Formula  Space group  System  Method  Result
In3Al2As4Sb  #8  V_In^{0} defect (site 2 of 3), 30-atom cell  PBEsol  average displacement of first-nearest-neighbor atoms away from the defect site -0.432 angstrom; largest displacement magnitude among host-lattice atoms 0.490 angstrom
TiSiGe (100)  #43  6.1 Å film  r²SCAN  electronic DOS in a window of about ±0.2 eV centered on the Fermi energy 0.646 states/eV per atom